Crystal, Symmetry, System, Theory, Remark, Electron affinity [eV], expt.
orthorhombic Ba1 O2 S2 Sr1 Zn2(010) surface, No. 38, thickness t = 9.6 Å, r²SCAN, -, 2.38, -
trigonal Al2 As1 Sb1(11-20) surface, No. 156, thickness t = 6.3 Å, HSEsol, -, 4.40, -
Pb1 Se2 Sn1, -, atomically thin sheet, GGA-PBE, doubtful, 3.17, -
cotunnite-type PbF2(010) surface, -, thickness t = 5.8 Å, HSE06@PBE, -, 1.46, -
rhombohedral Al4 Ga1 P5(11-20) surface, No. 160, thickness t = 5.8 Å, GGA-PBEsol, -, 5.23, -
wurtzite MgSe, P63mc, "(11-20) surface, 10.5 Å film", r²SCAN, -, 3.03, -
B2NAs, C2/m, "(010) surface, 6.5 Å film", GGA-PBE, -, 4.72, -
orthorhombic Ge1 Si1(010) surface, No. 38, 5.9 Å film with H-terminated surfaces, GGA-PBE, -, 3.29, -
orthorhombic Mg3 O5 Zn2(001) surface, No. 71, thickness t = 15.0 Å, PBE0@PBE, -, 2.33, -
MgZnO2, P4/mmm, "(110) surface, 12.7 Å film", r²SCAN, -, 2.68, -
wurtzite InAs(11-20) surface, No. 186, thickness t = 8.7 Å, PBE+D3(BJ), -, 3.96, InAs (F-43m): electron affinity 4.9 eV (300 K)
trigonal Ge2 Si3 Sn1(11-20) surface, No. 156, 4.0 Å film with H-terminated surfaces, r²SCAN, -, 2.85, -
monoclinic In4 S1 Se2 Te1, No. 8, "atomically thin sheet, layer count 2", rVV10, doubtful, 4.52, -
α-cristobalite SiO2(001) surface, No. 92, thickness t = 8.8 Å, HSE06@PBE, -, 3.92, SiO2 (phase not stated): electron affinity 0.9 eV
hexagonal-diamond Ge, P63/mmc, "(10-11) surface, 7.7 Å film, hydrogen-capped", r²SCAN, -, 3.41, -
C1 Ge10 P12 Si1, -, atomically thin sheet, SCAN, -, 4.39, -
tetragonal Mg1 O2 Pb1(100) surface, No. 129, thickness t = 6.0 Å, PBE+D3(BJ), -, 3.01, -
trigonal Al1 Ga1 N2(11-20) surface, No. 156, thickness t = 4.7 Å, GGA-PBEsol, -, 3.90, -
rhombohedral Br2 Ge1 La2, No. 166, "atomically thin sheet, layer count 2", r²SCAN+rVV10, -, 4.27, -
hexagonal Hf2 N2 S1(11-20) surface, No. 194, thickness t = 5.3 Å, GGA-PBEsol, -, 4.92, -
m-ZrO2(001) surface, -, thickness t = 10.6 Å, GGA-PBE, -, 3.18, ZrO2 (phase not stated): electron affinity 2.07 eV
Hg4ZnS5, R3m, "(11-20) surface, 6.2 Å film", HSE06+D4, -, 4.38, -
AlIn3Se4, P1, "sheet, 2 layers", DFT-LDA, doubtful, 4.08, -
Al3As2Sb, Imm2, "(010) surface, 18.8 Å film", HSE06@PBE, "doubtful: the step to a band edge, which was taken from another method's bands, may not hold here", 3.97, -
MgO, -, "(110) film, about 12 Å thick", GGA-PBEsol, -, 2.52, -
ferroelectric LiTaO3(11-20) surface, No. 161, thickness t = 7.7 Å, PBE0@PBE, -, 2.95, -
orthorhombic Bi2 Se3(010) surface, No. 62, thickness t = 8.2 Å, r²SCAN, -, 4.16, -
O2 Pb1 Sn1, -, atomically thin sheet, r²SCAN, doubtful, 1.54, -
corundum-type In2O3, R-3c, "(0001) surface, 4.9 Å film", r²SCAN, -, 4.05, In2O3 (Ia-3): electron affinity 4.45 eV
orthorhombic La1 O1 S1(110) surface, No. 64, thickness t = 10.7 Å, r²SCAN, -, 1.63, -
trigonal Hg2 S1 Se1(11-20) surface, No. 156, thickness t = 4.3 Å, GGA-PBE, -, 3.76, -
hexagonal Cd2 Mg1 Se3(10-10) surface, No. 186, thickness t = 11.3 Å, revPBE, -, 4.24, -